Computed values

crystal; space group; case; theory; remark; result
3C-SiC; -; Rh_Si center, charge state +1, free-carrier scattering neglected; r2SCAN + T-matrix and Boltzmann transport; "this method missed its lab check on dopants that give free carriers; the defect's scattering is probably a little low; may not be converged in the phonon mesh"; "critical defect concentration for a 10% drop in κL at 300 K 2.1e+18 cm^-3; critical defect concentration for a 50% drop in κL at 300 K 6.4e+19 cm^-3"
zinc-blende AlAs; F-43m, No. 216; O_As center, +1 charge state, O displaced from the lattice site on relaxation, without phonon–carrier scattering; PBEsol (partly with r2SCAN force constants) + T-matrix and Boltzmann transport; "the same calculation in r2SCAN missed its lab check on dopants that give free carriers; the defect's scattering is probably a little low"; "critical defect concentration for a 10% drop in κL at 300 K 3.9e+18 cm^-3; critical defect concentration for a 50% drop in κL at 300 K 4.9e+19 cm^-3"
wurtzite GaN; P63mc; interstitial H, charge -1, no free-carrier scattering, averaged over directions; PBEsol (partly with r2SCAN force constants) + T-matrix and Boltzmann transport; "the same calculation in r2SCAN missed its lab check on dopants that give free carriers; the defect's scattering is probably a little low"; "critical defect concentration for a 10% drop in κL at 300 K 1.8e+19 cm^-3; critical defect concentration for a 50% drop in κL at 300 K 2.5e+20 cm^-3"
GaInZnO4; R3m, No. 160; Al_Zn center, modeled as ordered, net charge +1 per defect, ignoring phonon scattering by free carriers, mean over all directions; r2SCAN + T-matrix and Boltzmann transport; "this method missed its lab check on dopants that give free carriers; the defect's scattering is probably a little low; the real, disordered material conducts heat much less well"; critical defect concentration for a 10% drop in κL at 300 K 1.1e+20 cm^-3